DFT results

Compound & Symmetry & Case & Theory & Remark & Result \\
\hline
H⁺ loss from the rearranged gas-phase H$_{2}$CN⁺ ion to give HCN & - & parent molecule: methaniminyl radical & ωB97M-V//ωB97X-D3(BJ) & not checked against measurements & E$_{diss}$ at 0 K 7.20 eV \\
Sc_Al at the 180° (21$\bar{3}$0) domain wall in wurtzite AlN & - & an IDB* with a kink every 2½ cells, whose step moves those kinks, charge 0, one defect per 82 Å² of wall & r²SCAN+rVV10 & not checked against measurements & E$_{b}$ to the domain wall (positive if attractive) 0.075 eV; absolute value of the defect energy difference between the two domains 0.000 eV \\
α-quartz SiO2 & P3221 & C on O's site next to Ge on Si's site, charge 0, spin 1, about C1 symmetry, nucleus: O with 1 Si at 1.60 Å and 1 Ge at 1.74 Å, 2.93 Å from the atom with the most spin & PBEsol on HSE06 geometries & - & Fermi contact hyperfine coupling a$_{iso}$ of ¹⁷O -5.04 MHz; anisotropic part b of the ¹⁷O hyperfine interaction (A∥ = a$_{iso}$ + 2b) -1.58 MHz; electric quadrupole interaction constant eQV_zz/h of O-17 -5.92 MHz; net spin within the atom's Voronoi cell 0.021 electrons \\
Mo at the Σ9 (221)[1-10] symmetric tilt grain boundary in fcc Cu & - & one solute atom per 0.77 nm² & PBEsol & only its sign in r2SCAN was checked against measurements & change in Griffith work of interfacial separation per solute atom (Rice-Wang, negative if embrittling), solute at the energetically preferred site on either fracture surface 0.02 eV \\
amorphous In$_{2}$O$_{3}$ (a-In$_{2}$O$_{3}$) & - & In atom (neighbours O at 2.03, 2.10, 2.16, 2.20 and 2.25 Å; nearest metal In at 3.32 Å; 2.56 Å from the defect) at interstitial H (charge +1; as a hydroxyl; nearest metals In at 2.6 Å, In at 2.7 Å, In at 2.8 Å, In at 2.9 Å and In at 3.1 Å) & HSE06 on r²SCAN geometries & such values missed their lab check, which had only other elements; a learned potential made the glass & indium-115 quadrupolar coupling C_Q -222 MHz; EFG tensor asymmetry 0.78 \\
bare Co(0001) surface & - & ordered monolayer of the thiol C11H24S (R-SH → RS* + ½ H2, R = undecyl), 4.76 molecules per nm², 1 per cell & rev-vdW-DF2 & this kind of calculation missed its lab check; such tilts were far too large & off-normal tilt of the molecular chains 36 deg \\
clean Rh(111) surface & - & surface Rh atom (bonded to 9 Rh, and to 2 C of the adsorbate; 0.2 Å above the adsorbate-free surface's top heavy atom) beside intact adsorbed C2H4, coverage 1.01 per nm² & RPBE ΔSCF on r²SCAN+rVV10 geometries & - & Rh 3d5/2 binding energy (referenced to the Fermi level, calibrated to one measured line) 307.24 eV; E$_{B}$(Rh 3d5/2) − E$_{B}$(substrate Rh 3d5/2) 0.02 eV \\
4-monolayer WS$_{2}$ film with an AbA BaB AcA CaC layer arrangement & - & sites lettered from the bottom, anions in capitals & r²SCAN+rVV10 & not checked against measurements & calculated bandgap 1.28 eV \\
solution-phase exchange [SbF$_{4}$(OH)$_{2}$]⁻ + HF ⇄ [SbF$_{5}$(OH)]⁻ + H$_{2}$O (solvent: water) & - & - & PBE0-D3(BJ)/SMD//B3LYP-D4 with 12 explicit outer waters & not checked against measurements, and ωB97M-V/SMD's mean absolute error on binding constants is 1.8 log units & log K$_{eq}$ at 25 °C -1.0 \\
reaction [WO$_{3}$(H$_{3}$SiO$_{4}$)]⁻(aq) ⇌ [WO$_{3}$(H$_{2}$SiO$_{4}$)]²⁻(aq) + H⁺(aq) & - & ligand, in any protonation state: silicate & ωB97M-V/C-PCM//B3LYP-D4 with no outer waters and a literature proton hydration energy & the same calculation in ωB97M-V/SMD missed its lab check & pKa (25 °C) 15.4 \\
monoclinic HfO$_{2}$ with a ($\bar{1}$03) twin boundary & - & - & r2SCAN & a lower structure may exist; may depend on the cell's size & d$_{min}$(Hf-Hf) 3.11 Å; shortest Hf–O separation 1.99 Å; d$_{min}$(O-O) 2.50 Å \\
the reactant complex of the gas-phase reaction Si(CH3)3(N(CH3)2) + Si(OH)(CH3)(OSiH3)2 → Si(CH3)(OSiH3)2(OSi(CH3)3) + HN(CH3)2 & - & singlet; second reactant: a molecular model of a silanol beside a methyl; surface modeled: a low-k organosilicate & ωB97M-V//ωB97X-D3(BJ) & not checked against measurements & relative enthalpy ΔH at 298 K (isolated reactants taken as zero) -48.0 kJ mol⁻¹ \\
gas-phase dissociative electron attachment e⁻ + n-C4H10 → CH3CHCH2CH3⁻ + H & - & parent molecule: butane & PBE0-D3(BJ)//ωB97X-D3(BJ) & not checked against measurements & 0 K thermochemical threshold energy 4.27 eV \\
amorphous InGaZnO4 with 6.9 OH per nm² & - & Cl atom (bonded to Zn, and to Zn of the surface) of intact adsorbed ZnCl2, coverage 0.86 per nm² & r²SCAN+rVV10 & one small patch, and a learned potential made the glass; the surface is metastable, as it has a lower form; a bond of the surface opens & internuclear distance of the chlorine-zinc bond 2.27 Å; Cl–Zn bond length to the surface 2.38 Å; vertical offset Δz from the highest non-H atom of the pre-adsorption surface 0.6 Å \\
V_N defect in the interface region of Al$_{2}$O$_{3}$ on Al$_{0.25}$Ga$_{0.75}$N(0001) & - & 6.1 Å into the Al0.25Ga0.75N from interface 2, the N face, (000-1), of Al0.25Ga0.75N against Al2O3, total charge +2, reaction: H in the N vacancy → the vacancy + H on a nearby anion & r²SCAN + transition-state theory with a kT/h prefactor & one path at one site in one model; the products have a lower arrangement; not checked against measurements & log10(k$_{rev}$/s⁻¹) with zero-point energy correction at 125 °C 5.7; log10(k$_{rev}$/s⁻¹) with zero-point energy correction at 400 °C 8.9 \\
a-InGaZnO (In:Ga:Zn = 1:2:1) & - & O atom (bonded to 1 Ga and 2 Zn; 2.76 Å from the defect) at interstitial H (charge -1; as a hydroxyl; nearest metals Zn at 2.3 Å, Ga at 2.4 Å, Zn at 2.9 Å, In at 2.9 Å and Ga at 3.0 Å) & r2SCAN & such values missed their lab check; a learned potential made the glass; metals trap two of the electrons, and in HSE06 such forms are almost never as stable as charge +1; includes a lasting rearrangement of the glass & C_Q(¹⁷O) 4.37 MHz; EFG tensor asymmetry 0.88 \\